{"compound": "Y2SiWO8", "space_group": "I-4", "system": "+0.5% uniaxial strain along [001]", "method": "DFT (PBEsol)", "remark": "doubtful", "hole mass (harmonic mean over directions) [m_e]": 3.362}
{"compound": "orthorhombic La₂O₇Ti₂", "space_group": "Cmc2₁", "system": "shear strain of +2.4% between the [010] and [100] directions", "method": "r2SCAN meta-GGA", "remark": "doubtful", "hole mass (harmonic mean over directions) [m_e]": 3.534}
{"compound": "GeO₈Si₃", "space_group": "R3̄", "method": "r2SCAN meta-GGA", "hole mass (harmonic mean over directions) [m_e]": 1.579}
{"compound": "barium zinc nitride (Ba₂ZnN₂)", "space_group": "I4/mmm", "method": "DFT (PBEsol)", "remark": "doubtful", "hole mass (harmonic mean over directions) [m_e]": 0.918}
{"compound": "Ge₃SeSnTe₃", "space_group": "Cm", "method": "DFT (PBE)", "remark": "doubtful: the gap is so narrow that the bands may be inverted", "hole mass (harmonic mean over directions) [m_e]": 0.273}
{"compound": "Al₇BN₈", "space_group": "P3m1", "method": "LAK", "hole mass (harmonic mean over directions) [m_e]": 0.882}
{"compound": "S₃SeSn₂", "space_group": "P3m1", "system": "(0001) biaxial strain, ε = -1%", "method": "PBE+D3(BJ)", "hole mass (harmonic mean over directions) [m_e]": 0.511, "energy relative to the unstrained cell [meV/atom]": 2.238, "mean in-plane stress, positive in tension [GPa]": -1.460}
{"compound": "Ge₇Si₆Sn", "space_group": "R3", "method": "SCAN", "hole mass (harmonic mean over directions) [m_e]": 0.143}
{"compound": "lanthanum yttrium oxide (LaYO₃)", "space_group": "P3̄m1", "system": "(0001) biaxial strain, ε = -1.6%", "method": "DFT-LDA", "hole mass (harmonic mean over directions) [m_e]": 6.223, "energy relative to the unstrained cell [meV/atom]": 6.347, "mean in-plane stress, positive in tension [GPa]": -4.623}
{"compound": "indium aluminum antimonide (InAl₂Sb₃)", "space_group": "Cm", "method": "DFT (PBE)", "hole mass (harmonic mean over directions) [m_e]": 0.147}
{"compound": "tungsten molybdenum oxide (W₂MoO₉)", "space_group": "Cmmm", "method": "DFT (PBE)", "remark": "doubtful: the gap is so narrow that the bands may be inverted", "hole mass (harmonic mean over directions) [m_e]": 1.914}
{"compound": "barium tin sulfide (BaSnS₂)", "space_group": "R3̄m", "method": "DFT (PBE)", "hole mass (harmonic mean over directions) [m_e]": 0.578, "shear modulus (Hill average) [GPa]": 25.29, "Young's modulus (Hill average) [GPa]": 64.47, "elastic constant C11 [GPa]": 77.72, "elastic constant C12 [GPa]": 26.63}
{"compound": "CdSnO2", "space_group": "P4mm", "system": "at 4.5 GPa", "method": "r2SCAN+rVV10", "hole mass (harmonic mean over directions) [m_e]": 0.596}
{"compound": "calcite CCaO₃", "method": "PW91", "hole mass (harmonic mean over directions) [m_e]": 2.720}
{"compound": "gallium aluminum nitride (Ga₅AlN₆)", "space_group": "P3m1", "system": "(0001) biaxial strain, ε = -1.5%", "method": "r2SCAN meta-GGA", "hole mass (harmonic mean over directions) [m_e]": 0.560, "energy relative to the unstrained cell [meV/atom]": 7.443, "mean in-plane stress, positive in tension [GPa]": -7.259}
{"compound": "zirconium tin sulfide (ZrSn₃S₈)", "system": "2D form, uniaxially strained in-plane by -1.5%, normal to a shortest lattice vector", "method": "DFT (PBE)", "hole mass (harmonic mean over directions) [m_e]": 0.386, "energy relative to the unstrained cell [meV/atom]": 1.878, "uniaxial stress, positive in tension [N/m]": -0.907}
{"compound": "o-HfO₂", "space_group": "Pca2₁", "method": "DFT (PBEsol)", "hole mass (harmonic mean over directions) [m_e]": 1.918}
{"compound": "barium titanium lead oxide (Ba₂TiPbO₆)", "space_group": "P4/mmm", "method": "DFT (PBEsol)", "hole mass (harmonic mean over directions) [m_e]": 1.180, "shear modulus (Hill average) [GPa]": 87.60, "Young's modulus (Hill average) [GPa]": 219.3, "elastic constant C11 [GPa]": 268.4, "elastic constant C12 [GPa]": 93.21}
{"compound": "Ag5PS4Cl2", "space_group": "Amm2", "system": "+1.6% biaxial strain in the (010) plane, other dimensions held", "method": "DFT (PBE)", "hole mass (harmonic mean over directions) [m_e]": 1.491, "energy relative to the unstrained cell [meV/atom]": 2.561, "mean in-plane stress, positive in tension [GPa]": 1.217}
{"compound": "I₂NaO₈Rb", "space_group": "R3̄m", "method": "revPBE+D3(BJ)", "hole mass (harmonic mean over directions) [m_e]": 3.183}
{"compound": "Ga6AlN7", "space_group": "C2/m", "method": "r2SCAN meta-GGA", "remark": "doubtful", "hole mass (harmonic mean over directions) [m_e]": 0.723}
{"compound": "gallium aluminum arsenide (Ga₃AlAs₄)", "space_group": "P3m1", "system": "under 4 GPa", "method": "DFT (PBE)", "hole mass (harmonic mean over directions) [m_e]": 0.140}
{"compound": "magnesium zinc tungsten oxide (MgZnW₂O₈)", "space_group": "P2", "method": "DFT (PBEsol)", "remark": "doubtful", "hole mass (harmonic mean over directions) [m_e]": 2.224}
{"compound": "lithium silver fluoride (LiAgF₄)", "space_group": "P2₁/c", "system": "ε_[100] = +3%, uniaxial", "method": "PBE+D3(BJ)", "remark": "doubtful", "hole mass (harmonic mean over directions) [m_e]": 5.464}